{"compound": "Zr2Rh2Ag", "space_group": "P4/mbm", "system": "(100) surface, 11.2 Å film", "method": "HSE06", "remark": "doubtful: it includes the strain energy of another functional's geometry", "surface energy [J/m²]": 1.90}
{"compound": "(100) YMn2Si2 surface", "space_group": "No. 139", "system": "t_film = 7.7 Å", "method": "PBEsol", "surface energy [J/m²]": 2.30}